Simulation summary

Compound  Symmetry  Case  Functional  Remark  Result
PtCoO₂  R3̄m, #166  Cu_Co defect, 14.3% Cu  GGA-PBE  doubtful  net magnetic moment of the simulation cell (spin only) 1.651 μ_B
β-NaFeO2-type ZnGeN₂ (100)  -  8.2 Å film  GGA-PBE  -  VBM depth below vacuum 5.6 eV
MgSnSSe (112̄0)  R3m, #160  5.9 Å film  GGA-PBE  -  VBM depth below vacuum 4.8 eV
Si2GeSn  P-4m2  Sb substituting for Si, 1 in 16  GGA-PBE  doubtful  energy of substitution 0.5 eV